Computed values

L12 TmIn$_{3}$(111), film thickness 5.3 Å by DFT (LDA) → near-Fermi-level density of states (DOS, window half-width ≈ 0.2 eV) 2.432 states/eV per atom, degree of spin polarisation around E$_{F}$ -73.03 %, maximum local spin moment 1.370 μ_B
Cd1 Hg1 S1 Se1 (Pmn2$_{1}$), neutral S vacancy (VS), 32-atom cell, chemical potentials of the pure elements by DFT (r2SCAN) → formation energy E$_{f}$ 1.71 eV
Pb4 S3 Se1 (Pmmn) by DFT (r2SCAN) → formation energy from the elements -0.67 eV per atom
BaMgAg (Fmmm) by vdW-DF3-opt2 → computed bandgap energy 0.00 eV
O12 Sc6 Ta1(11$\bar{2}$0) (R$\bar{3}$), film thickness 9.2 Å by DFT (r2SCAN) (remark: doubtful: the cells may differ in a second way, such as a distortion that only some of them made, so their differences needn't come from the stated change) → surface formation energy 1.13 J m⁻²
thortveitite-type scandium pyrogermanate(110), film thickness 10.3 Å by DFT-PBEsol → EA 3.32 eV
Co2 Mo1 Ti3 (P4/mmm) by DFT (r2SCAN) → B$_{0}$ 184 GPa
Hg1 Mg1 Se2(100) (Pna2$_{1}$), film thickness 11.1 Å by DFT (r2SCAN) → computed direct gap E$_{g}$,dir 1.715 eV
Co3 Ir1 Rh1 Ru2 (Pm) by PET-OMat-S (machine-learned potential) → S-wave velocity of the polycrystalline material 3.252 km/s, elastic-constant Debye temperature T$_{D}$ 458.0 K
Ni4 Ru8 Ti1 V3 (I4/mmm) by vdW-DF2 → near-Fermi-level density of states (DOS, window half-width ≈ 0.4 eV) 0.879 states/eV per atom
Bi1 Se1 Sn1 (P3m1) by HISS+SOC → computed bandgap energy 0.00 eV
2H-cadmium iodide (P$\bar{3}$m1), ultrathin sheet, 4L by PBE0@PBE → E$_{vac}$ − E$_{VBM}$ 7.27 eV